DFT results

At the MS-PBEl level, Ir2PdSn4 (R-3m, No. 166) shows a calculated E_g of 0.00 eV.
At the r2SCAN+rVV10 level, an aluminum-on-zinc substitution (AlZn) (site 1 of 3) in Ca2PdZn4Si3 (P-4m2, No. 115) (1 in 12) shows a density of states N(E) averaged over approximately E_F ± 0.4 eV of 0.276 states/eV per atom.
At the HISS level, a phosphorus-on-oxygen substitution (PO) (site 1 of 3) in Al2O3 (P2_1/c, No. 14) (4.17% P) shows a calculated HOMO-LUMO gap of 2.042 eV, a total spin moment per cell of 1 μ_B and a highest spin moment of any atom of 0.438 μ_B.
At the PBEsol level, a neutral Cu vacancy in BaCuZnAl (R3m) (32-atom cell, from the pure elements) shows a defect formation energy of 0.78 eV.
According to Stillinger-Weber (force field), CdHg2Te3 (Cmc2_1, No. 36) has a polycrystalline transverse sound velocity of 1.482 km/s and a Debye temperature (elastic) of 153.1 K.
At the vdW-DF-C09 level, ScSbS2 (C2/c) shows a volume of 23.4 Å3/atom.
According to LDA, neutral aluminum on the gallium site (AlGa) in Fe2GaAl (Fm-3m, No. 225) (32-atom cell) has a density of states N(E) averaged over approximately E_F ± 0.4 eV of 1.169 states/eV per atom, a spin polarization near the Fermi level of -49.34 %, a total spin moment per cell of 10.22 μ_B and a highest spin moment of any atom of 0.802 μ_B.
At the MS-B86bl level, the (100) facet of CoPtCu2 (I4/mmm, No. 139) (7.3 Å film) (remark: doubtful: it includes the strain energy of another functional's geometry) shows a surface energy per unit area of 1.74 J m⁻².
According to HSE06, neutral aluminum on the nickel site (AlNi) in NiGa2Al (P2_1/m, No. 11) (24-atom cell, from the pure elements) (remark: doubtful: it includes the strain energy of another functional's geometry) has a defect formation energy of 2.68 eV.
At the PBEsol level, a neutral platinum-site vacancy (VPt) (next to 4 Nb and 8 Pt) in NbPt6Sn (P4/mmm, No. 123) (32-atom cell) shows a density of states N(E) averaged over approximately E_F ± 0.4 eV of 0.573 states/eV per atom.
At the PBEsol level, a neutral Li-on-Cd antisite (site 3 of 3) in RbLiCd3O4 (Cm) (27-atom cell) (remark: doubtful: the moment doesn't fit the electron count, so bands are partly filled on this k-mesh) shows a total spin moment per cell of 0.843 μ_B and a highest spin moment of any atom of 0.110 μ_B.
According to vdW-DF-C09, the (010) facet of MnCO3 (P2/c, No. 13) (14.3 Å film) (remark: not the ground state) has a conduction band minimum below the vacuum level of 3.72 eV.
According to optB88-vdW, a neutral tantalum-site vacancy (VTa) (next to 3 S and 3 Se) in TaMoSSe3 (P3m1, No. 156) (48-atom cell) has a density of states N(E) averaged over approximately E_F ± 0.4 eV of 0.298 states/eV per atom.
At the HISS+SOC level, the (100) facet of BaRhPtIn2 (P4/nmm, No. 129) (4.6 Å film) shows a density of states N(E) averaged over approximately E_F ± 0.2 eV of 0.383 states/eV per atom.
At the r2SCAN level, the (010) facet of AuSnSbTe3 (P2_1/m, No. 11) (8.6 Å film) (remark: doubtful: it includes the strain energy of another functional's geometry) shows a surface energy per unit area of 0.15 J m⁻².
At the PBEsol level, the (10-10) facet of V3Cr3Ge2 (R32, No. 155) (7.5 Å film) shows a density of states N(E) averaged over approximately E_F ± 0.2 eV of 0.970 states/eV per atom.